Calculated properties

r2SCAN run on InGaZnO4 in the amorphous phase, In atom (with a share of the trapped electrons; neighbours O at 2.12, 2.13, 2.21 and 2.27 Å; nearest metal In at 2.83 Å; 1.78 Å from the defect) at an O vacancy holding one H (charge -1; as H on metal; the missing O was bonded to 3 In and 1 Ga; nearest metals In at 1.6 Å, In at 1.8 Å, In at 2.2 Å, Zn at 3.5 Å and Ga at 3.6 Å) (remark: not checked against measurements; a learned potential made the glass; metals trap two of the electrons, and in HSE06 such forms are almost never as stable as charge +1; without the cell's charged background, about 0.2 eV higher per unit of positive charge; with the core hole its sign may differ) finished: initial-state chemical shift of the In 1s binding energy from its mean in the defect-free film = 0.43 eV, In 1s BE shift (initial state only, same atom, defective minus pristine) = 0.34 eV